Calculated properties

Crystal	Symmetry	Case	Functional	Remark	Result
Ta2WN3	-	(10-10) film, about 9 Å thick (on the ordered crystal's own axes), with C for the outermost N	DFT-PBE	-	density of states within about 0.2 eV of the Fermi energy 0.473 states/eV per atom
NbW$_2$CN$_2$	P$\bar{6}$m2	(11$\bar{2}$0) slab, thickness t = 7.2 Å	DFT-PBE	-	density of states within about 0.2 eV of the Fermi energy 0.461 states/eV per atom
ScVAl$_2$	Pmmm	(110) slab, thickness t = 9.1 Å	RPBE	-	density of states within about 0.2 eV of the Fermi energy 1.198 states/eV per atom
gold (Au)	-	(111) slab, roughly 7 Å in thickness, outermost Au sites occupied by Pd	revPBE	doubtful	density of states within about 0.2 eV of the Fermi energy 1.112 states/eV per atom
MoPAs	Cmc21	-	DFT-PBE	-	density of states within about 0.2 eV of the Fermi energy 0.178 states/eV per atom
Fe2PtNi	Pmmm	(110) surface, 6.3 Å film	DFT-PBEsol	-	density of states within about 0.2 eV of the Fermi energy 0.862 states/eV per atom; spin polarization around the Fermi energy -66.86 %; largest local spin magnetic moment μ$_{spin}$ 2.854 Bohr magnetons
TiMoNH	R3m	(11$\bar{2}$0) slab, thickness t = 5.9 Å	DFT-PBE	-	density of states within about 0.2 eV of the Fermi energy 0.709 states/eV per atom
aluminum (Al)	-	-	DFT-PBEsol	-	density of states within about 0.2 eV of the Fermi energy 0.391 states/eV per atom; average Fermi velocity 14.95 10⁵ m/s
manganese(II) telluride (MnTe)	Fm$\bar{3}$m	(110) slab, thickness t = 7.9 Å	DFT-PBEsol	not the ground state	density of states within about 0.2 eV of the Fermi energy 0.790 states/eV per atom; spin polarization around the Fermi energy -19.35 %; largest local spin magnetic moment μ$_{spin}$ 4.048 Bohr magnetons
TiCoSi	P$\bar{6}$2m	-	DFT-PBEsol	-	density of states within about 0.2 eV of the Fermi energy 0.724 states/eV per atom
Ba$_3$Al$_2$Si$_2$	Immm	(100) slab, thickness t = 6.4 Å	r²SCAN+rVV10	-	density of states within about 0.2 eV of the Fermi energy 0.585 states/eV per atom
HfZr3	P-6m2	(11-20) surface, 6.4 Å film	RPBE	-	density of states within about 0.2 eV of the Fermi energy 1.433 states/eV per atom